Simulation summary

[CCSD(T)//PBE0-D3(BJ)] gas-phase reaction AuMe3(CO) → AuMe3 + CO: bond dissociation energy at 298 K (as an enthalpy) = 89.8 kJ/mol
[ωB97M(2)//PBE0-D3(BJ)] gas-phase reaction Zn(NH2)(NMe2) → Zn(NMe2) + NH2 (remark: not checked against measurements): bond dissociation energy at 298 K (as an enthalpy) = 362.6 kJ/mol
[r2SCAN-D4//PBE0-D3(BJ)] the gas-phase reaction Ta(NtBu)(OiPr)3 → Ta(NtBu)(OiPr)2 + OiPr (remark: not checked against measurements): bond dissociation energy at 298 K (as an enthalpy) = 467.3 kJ/mol
[ωB97M-V//PBE0-D3(BJ)] gas-phase reaction Sn(SMe)4 → Sn(SMe)3 + SMe (remark: not checked against measurements): bond dissociation energy at 298 K (as an enthalpy) = 273.7 kJ/mol, Gibbs energy change on reaction at 298 K and 1 bar = 219 kJ/mol, Gibbs energy change on reaction at 500 K and 1 bar = 179 kJ/mol, Gibbs energy change on reaction at 700 K and 1 bar = 139 kJ/mol
[PBE0-D3(BJ)] gas-phase reaction Ir(thd)(CO)2 → Ir(CO)2 + thd, thd: 2,2,6,6-tetramethyl-3,5-heptanedionato (remark: not checked against measurements; spin-orbit coupling is treated only roughly): bond dissociation energy at 298 K (as an enthalpy) = 444.2 kJ/mol, reaction entropy at a temperature of 298 K and a pressure of 1 bar = 225 J/(mol K)
[PBE0-D3(BJ)] gas-phase reaction BCl2(OEt) → BCl2 + OEt (remark: not checked against measurements): bond dissociation energy at 298 K (as an enthalpy) = 542.6 kJ/mol, reaction entropy at a temperature of 298 K and a pressure of 1 bar = 188 J/(mol K)
[ωB97M(2)//PBE0-D3(BJ)] gas-phase reaction NbF2 → NbF + F (remark: not checked against measurements): bond dissociation energy at 298 K (as an enthalpy) = 652.5 kJ/mol
[ωB97M-V//PBE0-D3(BJ)] gas-phase reaction InMe2(NEt2) → InMe(NEt2) + Me (remark: not checked against measurements): bond dissociation energy at 298 K (as an enthalpy) = 270.9 kJ/mol, Gibbs energy change on reaction at 298 K and 1 bar = 224 kJ/mol, Gibbs energy change on reaction at 500 K and 1 bar = 190 kJ/mol, Gibbs energy change on reaction at 700 K and 1 bar = 156 kJ/mol
[r2SCAN-D4//PBE0-D3(BJ)] the gas-phase reaction Cu(dmamp)2 → Cu(dmamp) + dmamp, dmamp: 1-dimethylamino-2-methyl-2-propoxo (remark: not checked against measurements): bond dissociation energy at 298 K (as an enthalpy) = 362.8 kJ/mol
[ωB97M-V//PBE0-D3(BJ)] gas-phase reaction InMe2(CF3) → InMe(CF3) + Me (remark: not checked against measurements): bond dissociation energy at 298 K (as an enthalpy) = 272.0 kJ/mol, Gibbs energy change on reaction at 298 K and 1 bar = 231 kJ/mol, Gibbs energy change on reaction at 500 K and 1 bar = 200 kJ/mol, Gibbs energy change on reaction at 700 K and 1 bar = 170 kJ/mol
[CCSD(T)//PBE0-D3(BJ)] gas-phase reaction BBr3(SMe2) → BBr3 + Me2S: bond dissociation energy at 298 K (as an enthalpy) = 82.0 kJ/mol
[CCSD(T)//PBE0-D3(BJ)] gas-phase reaction SnCl3(OEt) → SnCl3 + OEt (remark: not checked against measurements): bond dissociation energy at 298 K (as an enthalpy) = 315.0 kJ/mol
[ωB97M-V//PBE0-D3(BJ)] the gas-phase reaction AlMe(NMe2)2 → Al(NMe2)2 + Me (remark: not checked against measurements): bond dissociation energy at 298 K (as an enthalpy) = 367.5 kJ/mol, Gibbs energy change on reaction at 298 K and 1 bar = 323 kJ/mol, Gibbs energy change on reaction at 500 K and 1 bar = 291 kJ/mol, Gibbs energy change on reaction at 700 K and 1 bar = 260 kJ/mol
[ωB97M(2)//PBE0-D3(BJ)] the gas-phase reaction Zr(MeCp)Br3 → Zr(MeCp)Br2 + Br (remark: not checked against measurements): bond dissociation energy at 298 K (as an enthalpy) = 394.8 kJ/mol
[PBE0-D3(BJ)] gas-phase reaction ZrCl4(SMe2) → ZrCl4 + Me2S (remark: not checked against measurements): bond dissociation energy at 298 K (as an enthalpy) = 76.4 kJ/mol, reaction entropy at a temperature of 298 K and a pressure of 1 bar = 152 J/(mol K)
[r2SCAN-D4//PBE0-D3(BJ)] the gas-phase reaction Nb(NEt2)5 → Nb(NEt2)4 + NEt2 (remark: not checked against measurements): bond dissociation energy at 298 K (as an enthalpy) = 188.9 kJ/mol